Computed values

monoclinic HfO2, Ba_Hf-Sr_Hf complex, minimum-energy configuration at every charge state by DD-r2SCAN (remark: not checked against measurements) => lowest principal value of the elastic dipole tensor for q = -2, EF = E_VBM (positive = expansive) 26.3 eV, middle eigenvalue of the elastic dipole tensor, charge state -2, EF at the valence band maximum (positive for lattice expansion) 37.6 eV, highest principal component of the elastic dipole tensor, P_max (charge state -2, Fermi level at the valence band maximum, positive for expansion of the host) 60.3 eV